Computed values

Pd₅La₂Si₂ (P4/mmm, no. 123) was studied in r²SCAN (remark: metallic, and in good metals electrons carry most of the heat), where its bulk/shear modulus ratio equals 2.90, its speed of sound (longitudinal) equals 4.51 km/s, its v_t equals 2.19 km/s, its average speed of sound equals 2.46 km/s, its Debye temperature equals 277 K and its amorphous limit of the lattice thermal conductivity equals 0.71 W/m·K.
RuZr₃ (P4/mmm, no. 123) was studied in r²SCAN, where its reflectance at a wavelength of 450 nm equals 55 %, its reflectance at a wavelength of 550 nm equals 55 %, its reflectance at a wavelength of 633 nm equals 55 % and its reflectance at a wavelength of 650 nm equals 54 %.
Within r2SCAN+U+rVV10, FeK₃Rb₃Br₈ (C2/m, no. 12) is found to have a magnetization of 0.082 T.
Within r²SCAN, Mg2RuPt9 (P4/mmm) is found to have a shear modulus of 93.3 GPa, an elastic modulus (E) of 245 GPa, a Poisson's ratio ν of 0.31, a mass density of 17.4 g/cm³, a hydrostatic bulk modulus of 217 GPa and a universal anisotropy of 0.34.
MnGeAsO (P4/nmm, no. 129) was studied in r2SCAN+rVV10, where its unscreened Drude ħω_p equals 2.89 eV, its lowest of the three principal unscreened plasma energies equals 0.69 eV, its lowest plasmon excitation energy equals 16.29 eV, its solar-weighted absorptance of an optically thick sample equals 63 %, its visible light transmittance of a 10 nm film equals 47 % and its spectral width of the hyperbolic regime equals 0.02 eV.
V₂TaP (Cmcm, no. 63) was studied in r²SCAN, where its average Ta Bader charge equals 0.62 e, its average V Bader charge equals 0.63 e and its average P Bader charge equals -1.88 e.
Within r²SCAN, Zr3Pt4Zn2 (C2/m) is found to have a first-neighbor distance r(Pt–Zn) of 2.55 Å and a first-neighbor distance r(Zr–Pt) of 2.74 Å.
Within r²SCAN, kappa-phase Mo₄Hf₉S is found to have a Hf 5d PDOS per atom integrated over occupied states of 3.0, a barycentre of the filled part of the Hf 5d band referenced to the Fermi energy of -1.91 eV, a Mo 4d PDOS per atom integrated over occupied states of 5.3, a barycentre of the filled part of the Mo 4d band referenced to the Fermi energy of -2.28 eV, a S 3p PDOS per atom integrated over occupied states of 4.5 and a barycentre of the filled part of the S 3p band referenced to the Fermi energy of -6.30 eV.
UTh₃Sr₃N₈ (R3̄m, no. 166) was studied in r²SCAN, where its effective mass of electrons in the (001) plane equals 2.1 m₀ and its electron effective mass m_e* along the c direction equals 1.9 m₀.
Au₄CaSr (Immm, no. 71) was studied in r²SCAN, where its unscreened Drude ħω_p equals 5.20 eV, its lowest of the three principal unscreened plasma energies equals 4.25 eV, its lowest plasmon excitation energy equals 8.12 eV, its quasi-static Q_LSPR (−ε_1/ε_2) at 633 nm equals 0.24, its solar-weighted absorptance of an optically thick sample equals 44 % and its visible light transmittance of a 10 nm film equals 42 %.
Within r²SCAN, Ni₄TiGe (C2/m, no. 12) is found to have a V/N of 11.6 A^3/atom.
AlZn₆AuBa₂ (C2/m, no. 12) was studied in r²SCAN, where its magnitude of e²qQ/h at the Al site equals 2.59 MHz and its max. NQR freq. (Al) equals 0.776 MHz.